First-principles data

W2Nb2C3 (space group I4/mmm), neutral missing carbon atom (v(C)) (next to 4 Nb and 2 W), 35-atom cell by PBEsol → electronic DOS in a window of about ±0.4 eV centered on the Fermi energy 0.474 states/eV per atom
SrCuSb (space group P63/mmc) by r2SCAN (remark: doubtful: the average over energy may be far from the value at the Fermi level itself, and can even change the other way) → electronic DOS in a window of about ±0.4 eV centered on the Fermi energy 0.186 states/eV per atom
ZrMoS4 (space group Pmma) by LDA → electronic DOS in a window of about ±0.4 eV centered on the Fermi energy 0.558 states/eV per atom
FeSi-type ReSi, cadmium on the rhenium site (Cd(Re)), 1 in 16 by PBE → electronic DOS in a window of about ±0.4 eV centered on the Fermi energy 0.581 states/eV per atom
Ru2Cl3Br3 (space group Amm2) by r2SCAN (remark: doubtful) → electronic DOS in a window of about ±0.4 eV centered on the Fermi energy 0.577 states/eV per atom
Ti2NBr (space group P-6m2), under -1% of biaxial strain in the (0001) plane (on the ordered crystal's own axes) by PBEsol → electronic DOS in a window of about ±0.4 eV centered on the Fermi energy 0.594 states/eV per atom
TiPdCdZn (space group Pmm2) by PBEsol → electronic DOS in a window of about ±0.4 eV centered on the Fermi energy 0.760 states/eV per atom, G_Hill 30.60 GPa, E_Hill 84.94 GPa
CaSi2 (space group Fddd) by PBEsol (remark: doubtful) → electronic DOS in a window of about ±0.4 eV centered on the Fermi energy 0.271 states/eV per atom
Ti3MoSi8 (space group C222), neutral missing titanium atom (v(Ti)) (site 2 of 2), 36-atom cell by PBEsol → electronic DOS in a window of about ±0.4 eV centered on the Fermi energy 0.367 states/eV per atom
WReO6 (space group P4/mmm), neutral missing rhenium atom (v(Re)), 32-atom cell by PBE (remark: doubtful) → electronic DOS in a window of about ±0.4 eV centered on the Fermi energy 0.432 states/eV per atom
ordered Sn0.5Ge0.5 (space group P-3m1), phosphorus on the germanium site (P(Ge)) (next to 1 Ge and 3 Sn), 6.25% P by PBEsol → electronic DOS in a window of about ±0.4 eV centered on the Fermi energy 0.175 states/eV per atom
Ti3Co3GeSi2 (space group P-62m) by LDA → electronic DOS in a window of about ±0.4 eV centered on the Fermi energy 0.698 states/eV per atom
SnSi2Ge3 (space group P3m1), P substituting for Ge (next to 3 Si and 1 Sn), 8.33% P by WC (remark: doubtful: the average over energy may be far from the value at the Fermi level itself, and can even change the other way) → electronic DOS in a window of about ±0.4 eV centered on the Fermi energy 0.177 states/eV per atom
BaSi2 (space group P6/mmm), germanium on the silicon site (Ge(Si)), 1 in 24 by PBE (remark: doubtful: the cells may differ in a second way, such as a distortion that only some of them made, so their differences needn't come from the stated change) → electronic DOS in a window of about ±0.4 eV centered on the Fermi energy 0.513 states/eV per atom
TaMoS2Se2 (space group P3m1), Al substituting for Mo, 1 in 4 by PBE → electronic DOS in a window of about ±0.4 eV centered on the Fermi energy 0.572 states/eV per atom
MnSb2Se4 (space group P-1), neutral Sb interstitial, 28-atom cell by rVV10 (remark: not the ground state; doubtful: the cell, or its vacuum, may be too small for this result) → electronic DOS in a window of about ±0.4 eV centered on the Fermi energy 0.191 states/eV per atom, DOS spin polarization near E_F 45.17 %
CuS (space group P42/mmc), lithium on the copper site (Li(Cu)), 1 in 16 by LDA → electronic DOS in a window of about ±0.4 eV centered on the Fermi energy 0.351 states/eV per atom
W2C (space group Pbcn) by PBEsol → electronic DOS in a window of about ±0.4 eV centered on the Fermi energy 0.475 states/eV per atom
Te3CrO12 (space group Pmm2) by PBE (remark: doubtful) → electronic DOS in a window of about ±0.4 eV centered on the Fermi energy 0.235 states/eV per atom
LaIrSi3 (space group I4mm) by r2SCAN → electronic DOS in a window of about ±0.4 eV centered on the Fermi energy 0.284 states/eV per atom
Zr2TaCo2Si3 (space group Cmc21) by PBE → electronic DOS in a window of about ±0.4 eV centered on the Fermi energy 0.647 states/eV per atom
TaWCo6 (space group P-6m2), under +0.75% of biaxial strain in the (0001) plane by PBE+SOC → electronic DOS in a window of about ±0.4 eV centered on the Fermi energy 0.888 states/eV per atom
NbMo (space group R-3m) by rSCAN → electronic DOS in a window of about ±0.4 eV centered on the Fermi energy 0.634 states/eV per atom
TaMoSe4 (space group P-6m2), phosphorus on the selenium site (P(Se)) (next to 3 Mo), 1 in 16 by rev-vdW-DF2 (remark: doubtful) → electronic DOS in a window of about ±0.4 eV centered on the Fermi energy 0.474 states/eV per atom